With DFT (PBEsol), we obtain for ZrTa₃Si₄Te₄ (I4mm, #107) a density of states within about 0.4 eV of the Fermi energy of 0.391 states/eV per atom.
Calculations on Mo₃AlGa₂Sb₃ (Fmm2, #42) with r2SCAN+SOC yield a density of states within about 0.2 eV of the Fermi energy of 0.104 states/eV per atom.